Calculated properties

Interstitial carbon paired with off-centre substitutional fluorine on the iridium site in Ir (iridium) (Fm3̄m, no. 225) (supercell: 108 sites, separation: 3.89 Å, shared host neighbors: none, Ir neighbors: 6 for C, 3 for F) was studied in RPBE on rescaled r2SCAN geometries (remark: not checked against measurements; may include binding to the vacancy beside F; the interaction reaches far, so further shells and periodic images may matter), where its binding energy (positive if they attract) equals 0.413 eV.

Pt on Si's site next to Sb on Si's site in diamond cubic Si (Fd-3m) (net spin 1 μB at charge 0 and 0 μB at charge -1) was studied in DFT-HSE06 (remark: the spin is unsure; such energies were too low in their lab check), where its vertical photoionization energy (electron release from charge -1) equals 0.43 eV, its vertical emission energy if radiative (hole capture at charge -1) equals 0.71 eV and its vertical photoionization energy (hole release from charge 0) equals 1.11 eV.

Within r2SCAN+rVV10, the reaction Si-O + NH3 → Si-NH2 + H-O of one molecule with one Si-O bond in glassy SiO_x at x = 1.5 (Si₄₄O₆₆ structural model) (at one 1.64 Å bond picked for a low transition state, with the attacked Si bonded to 3 O and 1 Si, and the leaving O to 2 Si at an angle of 141° to the bond, in the product) (remark: the glass is a bond-switching model) is found to have a Bader charge of the attacked Si of 2.37 e, a Bader charge of the leaving O of -1.51 e, a Bader charge of the molecule's N of -1.60 e and a Bader charge of the transferred H of 0.64 e.

Within ωB97X-D3(BJ), the transition state for gas-phase ligand exchange between NiCl₂ and SiH₂Cl₂ to give NiHCl and SiHCl₃ (reaction path with spin multiplicity 3, step 2 of 2) is found to have a Ni-Cl distance (bond that the reaction breaks) of 2.50 Å, a Ni-Cl Mayer bond order (bond that the reaction breaks) of 0.29, a Si-H distance (bond that the reaction breaks) of 2.30 Å, a Si-H Mayer bond order (bond that the reaction breaks) of 0.16, a Ni-H distance (bond that the reaction forms) of 1.54 Å and a Ni-H Mayer bond order (bond that the reaction forms) of 0.78.

Within rev-vdW-DF2 with HSE06 band edges, the point defect P_Sb in stibnite antimony trisulfide (at the 4c position, 6 × S at ⟨d⟩ = 2.84 Å, Δμ = 0 for every species exchanged, relative to its elemental phase) (remark: a lower state may be missing; not checked against measurements) is found to have a formation energy with Fermi level in mid gap of 0.59 eV and a most stable charge with Fermi level in mid gap of 0.00 e.

An In atom (neighbours O at 2.08, 2.12, 2.19, 2.21, 2.21 and 2.45 Å; nearest metal Ga at 3.28 Å; 5.79 Å from the defect) at an O vacancy holding one H (charge 0; as H on metal; the missing O was bonded to 1 In and 2 Ga; nearest metals Ga at 1.7 Å, Ga at 1.9 Å, Ga at 3.0 Å, Ga at 3.2 Å and In at 3.3 Å) in amorphous In-Ga mixed oxide with a molar In-to-Ga ratio of 1:2 was studied in LAK on r2SCAN geometries (remark: a learned potential made the glass; it may ionize in a larger cell; this form is never the stable one in HSE06), where its net s spin on the atom (in its PAW sphere) equals 0.004 electrons, its net p spin on the atom (in its PAW sphere) equals 0.001 electrons and its net d spin on the atom (in its PAW sphere) equals 0.001 electrons.

a single As-for-Ni substitution in the top atomic plane of a ferromagnetic Ni(100) slab was studied in rev-vdW-DF2 (remark: this method missed its lab check on pure metals), where its substitution energy (As taken from gaseous AsH3 minus 3/2 H2, Ni returned to ferromagnetic solid Ni) equals -2.58 eV and its segregation energy (from the like site 5.2 Å deep, negative if this site is favored) equals -1.24 eV.

The B_C-B_Si associate in 4H-silicon carbide (4H polytype, charge 0, Cs symmetry, local vibrational mode: the 2nd highest of 2, mostly of atoms other than the defect's B and B, in a phonon gap) was studied in DFT-r2SCAN, where its share of the mode's kinetic energy (on a C 1.64 Å from the defect's B, the higher in share of 2 such) equals 0.37, its share of the mode's kinetic energy (on a C 1.64 Å from the defect's B, the lower in share of 2 such) equals 0.25 and its share of the mode's kinetic energy (on the defect's B nearest to C) equals 0.09.

Within PBEsol on HSE06 geometries, the point defect Os_C in C (carbon) (Fd3̄m, no. 227) (charge -1, spin 1/2, about C3v symmetry, nucleus: C with 4 C at 1.49 to 1.56 Å, 2.7 Å from the atom with the most spin, mean of 3 alike) is found to have an isotropic ¹³C hyperfine coupling a of 12.1 MHz, an axial ¹³C hyperfine coupling b (A∥ = a + 2b) of 0.95 MHz and a net spin on the atom (in its Voronoi cell) of 0.019 electrons.

H₂PO₄⁻-assisted hydrolysis of the Si–O bond in Si(OSiH₃)₃-OH (SiO₂ cluster model) in aqueous solution (plus 3 explicit H2O, etchant conc. 1 M, proceeding associatively) was studied in ωB97M-V/C-PCM//B3LYP-D4 (remark: this method missed its lab check), where its Gibbs energy of the reactant complex relative to the separated reactants (25 °C) equals 18.0 kJ/mol, its Gibbs energy of the first transition state relative to the separated reactants (Si-O forms, 25 °C) equals 49.4 kJ/mol, its Gibbs energy of the first intermediate relative to the separated reactants (adduct, 25 °C) equals 49.3 kJ/mol, its Gibbs energy of the second transition state relative to the separated reactants (H transfer, 25 °C) equals 52.3 kJ/mol, its Gibbs energy of the second intermediate relative to the separated reactants (adduct, 25 °C) equals 46.9 kJ/mol and its Gibbs energy of the third intermediate relative to the separated reactants (adduct, 25 °C) equals 50.2 kJ/mol.

An O atom (bonded to 2 Ga and 1 Zn; 3.07 Å from the defect) at an O vacancy (charge 0; the missing O was bonded to 1 In and 2 Ga; nearest metals Ga at 1.6 Å, In at 1.9 Å, Ga at 2.4 Å, Zn at 2.8 Å and In at 3.6 Å) in amorphous In-Ga-Zn oxide (In:Ga:Zn = 1:2:1) was studied in DFT-r2SCAN (remark: such values missed their lab check; a learned potential made the glass), where its quadrupole coupling C_Q of ¹⁷O equals 4.40 MHz and its field-gradient asymmetry η equals 0.47.

The point defect Pt_Hf in ordered Hf₀.₅Zr₀.₅O₂ (P2₁, no. 4) (ordered structure, atoms exchanged with the bulk elements) was studied in r2SCAN with HSE06 band edges (remark: not checked against measurements), where its formation energy with Fermi level in mid gap equals 10.67 eV and its most stable charge with Fermi level in mid gap equals -1 e.